Computed values

Within r2SCAN, vanadium-site Nb in VBa2S4 (#11) (1 out of 4) is found to have a lattice constant a of 6.935 Å, a b lattice parameter of 6.761 Å, a lattice parameter c of 8.950 Å, a mean dopant-site bond length (CN = 4) of 2.271 Å and a relative change in volume per atom of 2.001 %.
Within HSE06, Cd3HgS2Se2 (#8) is found to have a lattice constant a of 7.382 Å, a b lattice parameter of 4.261 Å, a lattice parameter c of 14.14 Å, a density ρ of 5.760 g/cm³, a mean distance to the closest neighbouring atom of 2.593 Å and a Hg–neighbour distance averaged over the 4 closest atoms of 2.627 Å.
Within PBEsol, Ba-site Na in 2H-NiBaO3 (#194) (1 out of 6) is found to have a lattice constant a of 5.550 Å, a lattice parameter c of 4.783 Å, a mean dopant-site bond length (CN = 12) of 2.880 Å and a relative change in volume per atom of -1.158 %.
Within r2SCAN, Zr-site Mo (site 2 of 2) in Zr2HfSrN4 (#160) (1 out of 8) is found to have a lattice constant a of 3.279 Å, a lattice parameter c of 33.41 Å, a mean dopant-site bond length (CN = 6) of 2.310 Å and a relative change in volume per atom of -0.995 %.